With EV93, we obtain for C10H10Br2N2 (P-1) (at 3 GPa) a m$_h$* (harmonic average over directions) of 2.729 m0.

Calculations on ordered AlP$_{0.5}$As$_{0.5}$ (Pmn2$_1$, orthorhombic) (+2.4% strain along the [010] axis, no transverse cell relaxation) with OFR2 yield a m$_h$* (harmonic average over directions) of 0.386 m0.

Calculations on ordered Sn$_{0.5}$Si$_{0.5}$O$_2$ (R3m, rhombohedral) with r2SCAN meta-GGA yield a m$_h$* (harmonic average over directions) of 3.086 m0.

With r²SCAN+SOC, we obtain for FrK$_2$AgAu$_2$Sb$_2$ (C2/m, monoclinic) (remark: doubtful) a m$_h$* (harmonic average over directions) of 0.427 m0.

Calculations on C$_4$H$_{12}$Br$_4$FeAs (F-43m, cubic) (under an applied pressure of 1 GPa) with r²SCAN+D3(BJ) yield a m$_h$* (harmonic average over directions) of 0.979 m0 and a maximum local spin moment of 3.844 μB.

Calculations on SrHOF (P6$_3$mc, hexagonal) (+4.5% [1-100]/[11-20] shear strain) with HSE06 hybrid DFT (remark: doubtful: two programs disagree under PBEsol) yield a m$_h$* (harmonic average over directions) of 7.591 m0.

Calculations on tungsten hexachloride (WCl$_6$) (R-3, rhombohedral) (+6.75% [1-100]/[11-20] shear strain) with mTASK (remark: doubtful) yield a m$_h$* (harmonic average over directions) of 3.609 m0.

Calculations on Rb$_2$SeCl$_4$Br$_2$ (I4/mmm, tetragonal) with r2SCAN meta-GGA yield a m$_h$* (harmonic average over directions) of 1.521 m0.

Calculations on B4SbAsP2 (Pm) (+1.5% shear strain between [010] and [001]) with TASK yield a m$_h$* (harmonic average over directions) of 0.289 m0.

Calculations on Ag$_2$ZnF$_4$ (I4/mmm, tetragonal) with BLYP yield a m$_h$* (harmonic average over directions) of 2.843 m0.

With HSE06 hybrid DFT, we obtain for MgVO3 (Cmcm) (+1.6% biaxial strain in the (100) plane) a m$_h$* (harmonic average over directions) of 4.919 m0, a maximum local spin moment of 1.029 μB, an energy difference ΔE with respect to the unstrained lattice of 5.900 meV atom⁻¹ and an average in-plane stress (σ$_{xx}$ + σ$_{yy}$)/2 (tensile > 0) of 4.359 GPa.

With r²SCAN+rVV10, we obtain for ordered Al$_{0.8}$In$_{0.2}$P$_{0.4}$Sb$_{0.6}$ (Imm2, orthorhombic) (-0.75% strain applied along the [001] axis) a m$_h$* (harmonic average over directions) of 0.231 m0.